When the reaction O-H* + SiMe2(NMe2)2 → O-SiMe2(NMe2)* + HNMe2 (first ligand exchange) on α-cristobalite SiO2(101) with 4.9 single silanols per nm² (1.63 nm² cell) is calculated with ωB97M-V//r²SCAN+rVV10 (remark: not checked against measurements; includes a rearrangement after desorption; the by-product is still bonded), the desorption energy of the gaseous product is -0.47 eV.